DFT results

compound	symmetry	system	method	remark	result	expt.
monoclinic Zn4Lu3YP4O4	Pm	-	HSE06 hybrid DFT	-	calculated VBM–CBM gap 1.85 eV	-
tetragonal Mo2WO6(0 0 1) surface	P4_2/mnm	4.0 Å film	HSE06 hybrid DFT	-	average DOS within approximately ±0.2 eV of the Fermi level 0.140 states/eV per atom	-
WTa2	-	(110)-cut slab, about 9 Å thick ({611} on the underlying cubic axes)	WC	-	WF 3.91 eV	-
tetragonal Ir4ScSr2Ge3	P-4m2	neutral Ir_i, 30-atom cell	rMS-RPBEl	-	average DOS within approximately ±0.4 eV of the Fermi level 0.426 states/eV per atom	-
rhombohedral NiSc7Cl12	R-3	-	optPBE-vdW	-	maximum site-projected spin moment 0.504 μ_B	-
tetragonal ZnMg2Ba3	P4/mmm	neutral Zn_i, 24-atom cell, from the pure elements	PET-OMat-S (machine-learned potential)	-	defect formation enthalpy ΔHf 0.47 eV	-
TiMo3	Fm-3m	-	HSE06 hybrid DFT	-	average DOS within approximately ±0.4 eV of the Fermi level 0.687 states/eV per atom	-
Fe2Cu4AlIn7	C2	-	DFT (PBEsol)	-	atomic volume 17.2 Å3/atom	-
rhombohedral HgCd3S2Se2	R3m	In_Hg, 1 in 4	DFT (PBEsol)	-	calculated energy separation between the highest filled and lowest empty states 0.000 eV	-
monoclinic ordered AlP0.6As0.4(0 1 0) surface	Cm	3.9 Å film	WC	-	calculated VBM–CBM gap 2.15 eV	-
MgHg2Zn2Se5	I-4m2	Cd substituting for Zn, 1 in 10	HSE06 hybrid DFT	-	calculated largest energy gap near the Fermi level 1.319 eV; calculated energy separation between the highest filled and lowest empty states 1.319 eV	-
cubic IrTaGe(1 1 0) surface	F-43m	8.4 Å film	HSE06 hybrid DFT	-	VBM depth below vacuum 4.49 eV	-
Al5P2As2Sb	R3m	(11-20) surface, 8.0 Å film	r2SCAN meta-GGA	-	VBM depth below vacuum 5.39 eV	-
orthorhombic digallium trisulfide	Cmc2_1	two-dimensional crystal, 1 layer	PET-OMAD-S+D3(BJ) (machine-learned potential)	-	formation energy -0.69 eV per atom	-
monoclinic MoVTa8	Cm	-	HSE06 hybrid DFT	-	formation energy -0.02 eV per atom	-
monoclinic lanthanum pyrosilicate(1 1 0) surface	C2/m	5.7 Å film	r2SCAN+D4	-	VBM depth below vacuum 5.50 eV	-
trigonal ZrHf5C3N3	P3m1	Mo_Hf (site 3 of 5), 1 in 15	SevenNet-0 (machine-learned potential)	-	substitutional energy 2.09 eV	-
orthorhombic NbTi5HfN7	Imm2	-	WC	doubtful: it includes the strain energy of another functional's geometry	formation energy -2.04 eV per atom	-
tetragonal SnCu2Au2	P4/mbm	-	SG4	doubtful: it includes the strain energy of another functional's geometry	formation energy -0.07 eV per atom	-
Ti2MnRh2CoAl2	P-4m2	Fe substituting for Co, 1 in 4	HISS	doubtful: the average over energy may be far from the value at the Fermi level itself, and can even change the other way	average DOS within approximately ±0.4 eV of the Fermi level 0.323 states/eV per atom	-
Au2Sb	P63/mmc	(0001) surface, 17.1 Å film	rVV10	doubtful: it includes the strain energy of another functional's geometry	γ_surf 1.22 J/m²	-
tetragonal TiZrHf2N4	P4mm	C_N (next to 1 Hf, 1 Ti and 4 Zr), 1 in 16	PET-OMat-S (machine-learned potential)	-	substitutional energy 1.50 eV	-
cubic Ni4HfMg	F-43m	neutral Ni_Mg, 24-atom cell, from the pure elements	r2SCAN meta-GGA	-	defect formation enthalpy ΔHf 0.02 eV	-
HfRhSi	Pnma	(100) surface, 12.9 Å film	r2SCAN+SOC	-	WF 3.01 eV	-
tetragonal ordered In4.5Ga0.5Sn	P4/mmm	neutral Sn_In (site 2 of 4), 24-atom cell, from the pure elements	DFT (PBEsol)	-	defect formation enthalpy ΔHf -0.06 eV	-
monoclinic Pb4CaTe2Se3	Cm	-	DFT (PBEsol)	-	atomic volume 30.0 Å3/atom	-
tetragonal AgCs2F5	P4/mmm	Ba_Cs, 12.5% Ba	DFT (PBEsol)	doubtful: the cells may be in different spin or electronic states, so their differences needn't come from the stated change	total magnetization of the cell 5 μ_B; maximum site-projected spin moment 0.599 μ_B	-
orthorhombic plumbic oxide	Pnma	S_O (4-fold site), 12.5% S	DFT-LDA	doubtful: the average over energy may be far from the value at the Fermi level itself, and can even change the other way	average DOS within approximately ±0.4 eV of the Fermi level 0.172 states/eV per atom	-
wurtzite ZnS	P63mc	Ti substituting for Zn, 1 in 18	r2SCAN+D3(BJ)-ATM	-	calculated largest energy gap near the Fermi level 2.003 eV; calculated energy separation between the highest filled and lowest empty states 0.791 eV	undoped ZnS (2H, P63mc): band gap = 3.91 eV (2 K, gap at Gamma)
tetragonal Pt4Ru5	I4/mmm	-	HSE06 hybrid DFT	-	average DOS within approximately ±0.2 eV of the Fermi level 0.590 states/eV per atom	-
monoclinic K2TeBr4I2	C2/m	-	DFT (PBEsol)	-	atomic volume 36.1 Å3/atom	-
monoclinic Mo2Ta2SSe6I	Pm	close pair	r2SCAN meta-GGA	doubtful: it includes the strain energy of another functional's geometry	E(pair) − E(isolated defects) 0.237 eV	-